Calculated properties

* α-cristobalite SiO2(101) with 4.9 single silanols per nm², reaction B-O-H* + ZrCl4 → B-O-ZrCl3* + HCl (next cycle's ligand exchange; following O-H* + BCl3 → O-BCl2* + HCl and then O-BCl2* + H2O → O-BCl(OH)* + HCl and then O-BCl(OH)* + H2O → O-B(OH)2* + HCl; the grafted B is bonded to one O of the surface), 1.63 nm² cell: transition-state theory on r2SCAN+rVV10 (remark: this method missed its lab check on barriers; the products lie above the transition state) log10 reaction rate (s⁻¹ per free site, from the gas, 1 Torr, 400 °C) 4.0, log10(kf/s⁻¹) at 100 °C starting from the adsorbed pre-reaction complex 4.4, log10(kf/s⁻¹) at 200 °C starting from the adsorbed pre-reaction complex 6.1, log10(kf/s⁻¹) at 300 °C starting from the adsorbed pre-reaction complex 7.2, log10(kf/s⁻¹) at 400 °C starting from the adsorbed pre-reaction complex 8.0
* H-passivated Ge(100)-(2×1), each dimer atom bonded to one H, reaction Ge-H* + Si2Cl6 → Ge-Cl* + SiH(SiCl3)Cl2 (ligand's swap with surface hydrogen; SiCl3 = trichlorosilyl), 1.28 nm² cell: transition-state theory on RPBE//r2SCAN+rVV10 (remark: not checked against measurements) base-10 logarithm of the per-site rate (s⁻¹, per free site) of barrier crossing from the gas at 1 Torr and 100 °C -26.6, base-10 logarithm of the per-site rate (s⁻¹, per free site) of barrier crossing from the gas at 1 Torr and 200 °C -20.9, base-10 logarithm of the per-site rate (s⁻¹, per free site) of barrier crossing from the gas at 1 Torr and 300 °C -17.2, base-10 logarithm of the per-site rate (s⁻¹, per free site) of barrier crossing from the gas at 1 Torr and 400 °C -14.5